Calculated properties

DFT (r2SCAN) predicts that TiNi2Pt8 (C2/m) has a heat of formation of -0.37 eV/atom. r2SCAN+rVV10 predicts that In3OCl7 (P3m1) has a heat of formation of -1.47 eV/atom. r2SCAN+U predicts that CaMg30MnO32 (P4/mmm) has a heat of formation of -3.00 eV/atom. DFT (r2SCAN) gives palladium monoselenide (PdSe) (R3m) a heat of formation of -0.33 eV/atom. r2SCAN+rVV10 predicts that Cs2Mn3Te4 (Ibam) has a heat of formation of -0.95 eV/atom. DFT (r2SCAN) predicts that V5MoGe2 (P-4m2) has a heat of formation of -0.38 eV/atom. r2SCAN+rVV10 predicts that La6Bi5Se (C2/m) has a heat of formation of -1.46 eV/atom. r2SCAN+rVV10 predicts that Sr3Zn2As4 (C2/m) has a heat of formation of -1.04 eV/atom.